NaAlSe2 (I-42d)
functional: HSE06
lattice parameter a: 6.572 Å
lattice parameter c: 9.797 Å
density ρ: 3.263 g cm⁻³
nearest-neighbor distance averaged over all atoms: 2.519 Å
distance from sodium to the closest atom in its first coordination shell: 2.901 Å
longest center-to-vertex distance in the Na coordination polyhedron: 2.901 Å

InAl2C (P63/mmc), at 2 GPa
functional: r2SCAN
lattice parameter a: 3.109 Å
lattice parameter c: 13.84 Å
density ρ: 5.184 g cm⁻³
nearest-neighbor distance averaged over all atoms: 2.306 Å
distance from aluminum to the closest atom in its first coordination shell: 2.067 Å
longest center-to-vertex distance in the Al coordination polyhedron: 2.067 Å

ordered Sr0.75Ca0.25Ag2 (C2), at 2 GPa
functional: r2SCAN
lattice parameter a: 8.840 Å
lattice constant b: 8.135 Å
lattice parameter c: 8.855 Å
density ρ: 6.720 g cm⁻³
nearest-neighbor distance averaged over all atoms: 2.916 Å
distance from silver to the closest atom in its first coordination shell: 2.741 Å

copper(I) azide (I41/amd), at 4 GPa
functional: r2SCAN+rVV10
lattice parameter a: 7.429 Å
lattice parameter c: 5.920 Å
density ρ: 4.293 g cm⁻³
nearest-neighbor distance averaged over all atoms: 1.379 Å
distance from copper to the closest atom in its first coordination shell: 1.958 Å
longest center-to-vertex distance in the Cu coordination polyhedron: 1.958 Å
lab value: CuN3 (I41/a) at ambient pressure: density 3.26 g/cm³